Simulation summary

[r2SCAN] Co2NbGa (space group Fm-3m): current spin polarization (I_maj − I_min)/(I_maj + I_min) = 100 %, lowest plasma frequency ωp along any direction = 3.07 eV, free-carrier plasma frequency along the direction where it is highest = 3.07 eV, ρ0λ = 25.7 10⁻¹⁶ Ω m², ρ × λ (best axis) = 25.7 10⁻¹⁶ Ω m², (ρλ)_max (worst axis) = 25.7 10⁻¹⁶ Ω m²
[r2SCAN] Y4Ni3Ge (space group Pmm2): current spin polarization (I_maj − I_min)/(I_maj + I_min) = 0.00 %, lowest plasma frequency ωp along any direction = 1.70 eV, free-carrier plasma frequency along the direction where it is highest = 3.45 eV, ρ0λ = 20.4 10⁻¹⁶ Ω m², ρ × λ (best axis) = 15.5 10⁻¹⁶ Ω m², (ρλ)_max (worst axis) = 51.2 10⁻¹⁶ Ω m²
[r2SCAN] LiHf2Al5 (space group Pbam): current spin polarization (I_maj − I_min)/(I_maj + I_min) = 0.00 %, lowest plasma frequency ωp along any direction = 4.83 eV, free-carrier plasma frequency along the direction where it is highest = 5.09 eV, ρ0λ = 16.8 10⁻¹⁶ Ω m², ρ × λ (best axis) = 15.4 10⁻¹⁶ Ω m², (ρλ)_max (worst axis) = 17.9 10⁻¹⁶ Ω m²
[r2SCAN] Ho2Rh3In (space group P-3m1, No. 164): current spin polarization (I_maj − I_min)/(I_maj + I_min) = 0.00 %, lowest plasma frequency ωp along any direction = 3.01 eV, free-carrier plasma frequency along the direction where it is highest = 3.09 eV, ρ0λ = 26.7 10⁻¹⁶ Ω m², ρ × λ (best axis) = 26.2 10⁻¹⁶ Ω m², (ρλ)_max (worst axis) = 27.6 10⁻¹⁶ Ω m²
[r2SCAN] YFe5Al7 (space group Imm2): current spin polarization (I_maj − I_min)/(I_maj + I_min) = 21 %, lowest plasma frequency ωp along any direction = 2.29 eV, free-carrier plasma frequency along the direction where it is highest = 3.76 eV, ρ0λ = 22.1 10⁻¹⁶ Ω m², ρ × λ (best axis) = 15.9 10⁻¹⁶ Ω m², (ρλ)_max (worst axis) = 35.4 10⁻¹⁶ Ω m²
[r2SCAN] orthorhombic MnCoSi (space group Pnma): current spin polarization (I_maj − I_min)/(I_maj + I_min) = 89 %, lowest plasma frequency ωp along any direction = 2.78 eV, free-carrier plasma frequency along the direction where it is highest = 3.12 eV, ρ0λ = 29.3 10⁻¹⁶ Ω m², ρ × λ (best axis) = 26.8 10⁻¹⁶ Ω m², (ρλ)_max (worst axis) = 35.8 10⁻¹⁶ Ω m²
[r2SCAN] Sc2W3Si4 (space group Pnma, No. 62): current spin polarization (I_maj − I_min)/(I_maj + I_min) = 0.00 %, lowest plasma frequency ωp along any direction = 1.03 eV, free-carrier plasma frequency along the direction where it is highest = 1.43 eV, ρ0λ = 62.4 10⁻¹⁶ Ω m², ρ × λ (best axis) = 46.7 10⁻¹⁶ Ω m², (ρλ)_max (worst axis) = 79.6 10⁻¹⁶ Ω m²
[r2SCAN] VNi4Zn3 (space group P4/mmm): current spin polarization (I_maj − I_min)/(I_maj + I_min) = 0.00 %, lowest plasma frequency ωp along any direction = 4.79 eV, free-carrier plasma frequency along the direction where it is highest = 5.24 eV, ρ0λ = 10.2 10⁻¹⁶ Ω m², ρ × λ (best axis) = 10.1 10⁻¹⁶ Ω m², (ρλ)_max (worst axis) = 10.4 10⁻¹⁶ Ω m²
[r2SCAN] RuAl6 (space group Cmcm): current spin polarization (I_maj − I_min)/(I_maj + I_min) = 0.00 %, lowest plasma frequency ωp along any direction = 1.86 eV, free-carrier plasma frequency along the direction where it is highest = 4.15 eV, ρ0λ = 25.2 10⁻¹⁶ Ω m², ρ × λ (best axis) = 17.2 10⁻¹⁶ Ω m², (ρλ)_max (worst axis) = 66.5 10⁻¹⁶ Ω m²
[r2SCAN] TiWSi (space group Pnma): current spin polarization (I_maj − I_min)/(I_maj + I_min) = 0.00 %, lowest plasma frequency ωp along any direction = 2.78 eV, free-carrier plasma frequency along the direction where it is highest = 3.66 eV, ρ0λ = 19.0 10⁻¹⁶ Ω m², ρ × λ (best axis) = 15.2 10⁻¹⁶ Ω m², (ρλ)_max (worst axis) = 24.6 10⁻¹⁶ Ω m²
[r2SCAN] Hf2CoAl8 (space group P4/mmm, No. 123): current spin polarization (I_maj − I_min)/(I_maj + I_min) = 0.00 %, lowest plasma frequency ωp along any direction = 2.25 eV, free-carrier plasma frequency along the direction where it is highest = 5.23 eV, ρ0λ = 17.0 10⁻¹⁶ Ω m², ρ × λ (best axis) = 12.7 10⁻¹⁶ Ω m², (ρλ)_max (worst axis) = 51.1 10⁻¹⁶ Ω m²
[r2SCAN] CaPd2Al3 (space group P6/mmm, No. 191): current spin polarization (I_maj − I_min)/(I_maj + I_min) = 0.00 %, lowest plasma frequency ωp along any direction = 5.43 eV, free-carrier plasma frequency along the direction where it is highest = 5.90 eV, ρ0λ = 11.5 10⁻¹⁶ Ω m², ρ × λ (best axis) = 11.0 10⁻¹⁶ Ω m², (ρλ)_max (worst axis) = 11.8 10⁻¹⁶ Ω m²
[r2SCAN] MnCo5Al6 (space group Cmmm, No. 65): current spin polarization (I_maj − I_min)/(I_maj + I_min) = 22 %, lowest plasma frequency ωp along any direction = 2.72 eV, free-carrier plasma frequency along the direction where it is highest = 3.54 eV, ρ0λ = 26.6 10⁻¹⁶ Ω m², ρ × λ (best axis) = 19.8 10⁻¹⁶ Ω m², (ρλ)_max (worst axis) = 32.8 10⁻¹⁶ Ω m²
[r2SCAN] HfCoGa (space group P-62m): current spin polarization (I_maj − I_min)/(I_maj + I_min) = 12 %, lowest plasma frequency ωp along any direction = 2.20 eV, free-carrier plasma frequency along the direction where it is highest = 3.26 eV, ρ0λ = 21.2 10⁻¹⁶ Ω m², ρ × λ (best axis) = 15.8 10⁻¹⁶ Ω m², (ρλ)_max (worst axis) = 25.5 10⁻¹⁶ Ω m²
[r2SCAN] Co5Ga3 (space group Cmmm, No. 65): current spin polarization (I_maj − I_min)/(I_maj + I_min) = 97 %, lowest plasma frequency ωp along any direction = 4.44 eV, free-carrier plasma frequency along the direction where it is highest = 5.03 eV, ρ0λ = 15.4 10⁻¹⁶ Ω m², ρ × λ (best axis) = 14.3 10⁻¹⁶ Ω m², (ρλ)_max (worst axis) = 17.2 10⁻¹⁶ Ω m²
[r2SCAN] LaIrCu (space group Imma): current spin polarization (I_maj − I_min)/(I_maj + I_min) = 0.00 %, lowest plasma frequency ωp along any direction = 3.05 eV, free-carrier plasma frequency along the direction where it is highest = 3.46 eV, ρ0λ = 20.4 10⁻¹⁶ Ω m², ρ × λ (best axis) = 19.2 10⁻¹⁶ Ω m², (ρλ)_max (worst axis) = 21.8 10⁻¹⁶ Ω m²